Calculated properties

Formula & Functional & Effective work function [eV] \\
\hline
TiC/HfO₂ (2.1 nm)/SiO₂ (0.7 nm) gate stack with 3 vacancies in the oxygen plane, 4 vacancies in the contact plane and 3 N plus 1 O in the second plane & PBEsol interface line-up with HSE06 oxide band edges & 4.01 \\
ZrN/HfO₂ (1.8 nm)/SiO₂ (0.82 nm) with 1 Al and 1 Y in the cap plane & PBEsol interface lineup with HSE06 oxide band edges & 3.41 \\